DFT results

A H substitutional on O (next to 2 Sc and 1 Ta) in wolframite-type scandium orthotantalate in P2/c (1 in 16) was studied in r²SCAN, where its total spin moment per cell equals 1 μ_B.
Ni substituting for Cu in Cu2Al3 in P-3m1 (1 in 12) was studied in HSE06, where its energy of substitution equals -1.58 eV.
VPdTe<sub>4</sub> (vanadium palladium telluride) in Cm was studied in r2SCAN+D3(BJ), where its net spin moment equals 0.18 μB per atom.
Within TASK, the (100) Al<sub>4</sub>GaPSb<sub>4</sub> surface in Imm2 (6.4 Å film) is found to have an ionisation energy of 5.27 eV.
The (010) face of GaAl<sub>2</sub>N<sub>3</sub> (gallium aluminum nitride) in Cc (4.7 Å film) was studied in r²SCAN, where its ionisation energy equals 5.45 eV.
Al<sub>3</sub>As<sub>3</sub>Ga<sub>3</sub>PSb<sub>2</sub> in Cm was studied in GW (G0W0 from PBEsol), where its computed band gap E<sub>g</sub> equals 1.28 eV.
A neutral Rh-on-Mo antisite (site 2 of 3) in Nb6Mo5Rh in C2/m (24-atom cell, from the pure elements) was studied in PET-OMAD-S (machine-learned potential), where its formation enthalpy equals -0.56 eV.
Within r2SCAN+rVV10, Bi substituting for V in Hf2TiV2S10 in P-3m1 (1 in 6) (remark: doubtful: the cells may differ in a second way, such as a distortion that only some of them made, so their differences needn't come from the stated change) is found to have an average DOS within approximately ±0.4 eV of the Fermi level of 0.265 states/eV per atom, a spin polarization near the Fermi level of 74.21 % and a largest atomic spin magnetic moment of 1.385 μ_B.
The (100) surface of GaAl2As3 in Cmc21 (12.0 Å film) was studied in r²SCAN, where its ionisation energy equals 5.53 eV.
Within r²SCAN, Sc substituting for In in Mg2AgInTe4 in I-42m (1 in 5) is found to have an a of 6.508 Å, a unit-cell edge length c of 12.83 Å, a ⟨d<sub>NN</sub>⟩ (dopant site, 4-fold coordination) of 2.792 Å and a change in average atomic volume of 0.032 %.
Ge substituting for Al in Pd2CuAl4 in P4/mmm (1 in 16) was studied in PBEsol, where its average DOS within approximately ±0.4 eV of the Fermi level equals 0.290 states/eV per atom.
The (100) face of Pt<sub>8</sub>PdAl<sub>2</sub> intermetallic in C2/m (13.3 Å film) was studied in TM (remark: doubtful: it includes the strain energy of another functional's geometry), where its surface energy equals 2.39 J/m2.